| Formula | Functional | Remark | Result |
|---|---|---|---|
| crystalline Os3Rh on amorphous HfSiO4 with 2 O/nm² between them | r²SCAN with HSE06 band edges | a learned potential made the glass; doubtful | p-type Schottky barrier 3.608 eV |
| P6/mmm SrAg5(0001)/R-3 La4Ti3O12(0001) interface | r²SCAN+rVV10 | - | minimum atom–atom distance between film and substrate 2.58 Å; potential step due to the interface dipole 1.76 eV |
| 1L WS2/Ir(111) interface | r²SCAN+rVV10 with HSE06 band edges | this method failed a lab check: a barrier's change between two contacts, against spectra | n-type Schottky barrier 0.836 eV; p-type Schottky barrier 1.231 eV |
| WN on CdTe(001) | r2SCAN meta-GGA | - | interface energy E_int 0.54 J/m^2 |